First-principles data

RbNdTe4(001) surface (P4/nbm)
functional: band alignment in G0W0 (on r2SCAN's bands)
remark: 4f levels left out
quasiparticle ionisation energy (IE) from G_0W_0: 2.24 eV
E_vac − E_CBM (G_0W_0): 1.10 eV

ScTi4N4 (I4/m)
functional: r2SCAN meta-GGA
magnetic moment per atom: 0.00 μB/atom